Computed values

Within GGA-PBE, La5Pt2As in No. 140 is found to have a magnetic moment of 0.0 μB/atom.
Within r²SCAN, NbB (niobium monoboride) in No. 194 is found to have a magnetic moment of 0.0 μB/atom.